First-principles data

| Formula | Symmetry | Case | Functional | Remark | Result |
|---|---|---|---|---|---|
| KFeCr2O8 | C2/m | neutral antisite Fe on the Cr sublattice (Fe_Cr), 36-atom cell | r2SCAN meta-GGA | not the ground state | average displacement of first-nearest-neighbor atoms away from the defect site 0.003 Å; maximum atomic displacement in the host lattice 0.028 Å |
| In2GaAsSb2 | P-4m2 | neutral Ga-on-In antisite (site 1 of 2), 24-atom cell | r2SCAN meta-GGA | - | average displacement of first-nearest-neighbor atoms away from the defect site -0.137 Å; maximum atomic displacement in the host lattice 0.139 Å |
| Hf3Ti2W3C4 | P3m1 | neutral antisite Ti on the Hf sublattice (Ti_Hf) (site 3 of 3), 48-atom cell | r2SCAN meta-GGA | - | average displacement of first-nearest-neighbor atoms away from the defect site -0.050 Å |
| Zr5P2Se4 | C2/m | neutral Se monovacancy (V_Se) (3-fold site), 33-atom cell | rVV10 | - | average displacement of first-nearest-neighbor atoms away from the defect site 0.147 Å; maximum atomic displacement in the host lattice 0.148 Å |
| CaPd2In7 | I4/mmm | neutral In monovacancy (V_In) (10-fold site), 30-atom cell | r2SCAN meta-GGA | - | average displacement of first-nearest-neighbor atoms away from the defect site -0.059 Å; maximum atomic displacement in the host lattice 0.439 Å |
| LaAu4ZnAl2 | R-3m | neutral Al monovacancy (V_Al), 32-atom cell | r2SCAN meta-GGA | - | average displacement of first-nearest-neighbor atoms away from the defect site 0.015 Å; maximum atomic displacement in the host lattice 0.171 Å |
| Fe4CoAl | P4/mmm | neutral Fe monovacancy (V_Fe) (14-fold site), 24-atom cell | r2SCAN meta-GGA | - | average displacement of first-nearest-neighbor atoms away from the defect site -0.035 Å; maximum atomic displacement in the host lattice 0.091 Å |
| CrCo4Ga3 | P4/mmm | neutral Co vacancy (8-fold site), 32-atom cell | r2SCAN meta-GGA | doubtful | average displacement of first-nearest-neighbor atoms away from the defect site -0.038 Å; maximum atomic displacement in the host lattice 0.045 Å |